Calculated properties

[MACE-MPA-0 (machine-learned potential)] ZrGeO4 (Cmmm), -1.5% biaxial strain in the (001) plane: strain energy Es = 5.055 meV per atom, ⟨σ∥⟩ (tension positive) = -4.739 GPa
[PET-OMat-S (machine-learned potential)] iron nickel nitride Fe7NiN2 (I4/mmm) (remark: without LO-TO splitting): top zone-centre optical mode = 640 cm-1